DFT results

Formula  Symmetry  lab value  Method  Remark  Result
orthorhombic MgGeN2  Pna21  -  a search for surface states (r²SCAN+rVV10)  may differ on a face or cut of like energy  calculated E_g(surface, semilocal) 2.76 eV
Hf2Mo3C5  P63/mmc  -  r²SCAN  -  total magnetic moment per atom 0.0 Bohr magnetons per atom
KSr₂Mg₂O₂F₅  I4/mmm, #139  -  r²SCAN+rVV10  -  total magnetic moment per atom 0.0 Bohr magnetons per atom
Ag₂CdSiO₄  Pc, #7  -  HSE06  -  calculated E_gap 1.8 eV
BaGeF₆  R-3m, #166  density 4.56 g/cm³  r²SCAN  -  density 4.86 g cm⁻³; energy above the convex hull of competing phases -123 meV per atom; cohesion energy 4.77 eV per atom
NaPt₈  P-3m1, #164  -  PBEsol  -  calculated E_gap 0.0 eV
Rh₇Au₅Be₁₀  Amm2, #38  -  r²SCAN  -  ΔH_f -0.5 eV per atom
Mn4Se3Br2  P-3m1  -  r²SCAN+rVV10  -  ΔH_f -0.9 eV per atom